According to HSE06, polar orthorhombic (Pca21) Hf0.75Zr0.25O2 with Ti on 3.12% of the cation sites (stress-free, one quasi-random Hf23Zr8TiO64 cell) (remark: not checked against measurements) has an isotropic aggregate bulk modulus, (KV + KR)/2 of 198 GPa and a polycrystalline shear modulus in the Hill approximation of 112 GPa.
At the HSE06 level, cation-codoped polar orthorhombic HfO₂ containing Si (3.12% of cation sites) and Ce (3.12% of cation sites) (stress-free, one quasi-random Hf30SiCeO64 cell) (remark: not checked against measurements; uncertain, as one strain is very soft) shows an isotropic aggregate bulk modulus, (KV + KR)/2 of 170 GPa and a polycrystalline shear modulus in the Hill approximation of 92 GPa.